- Pt(MeCp)Me3 adsorbed on bare cubic TaN(100), distorted, coverage 0.65 per nm², intact: vdW-DF2 (remark: partly dissociated, with a bond stretched by over 18%; the thin slab distorts; the surface is metastable, as it has a lower form) shortest Pt(adsorbate)-Ta(surface) bond length 2.71 Å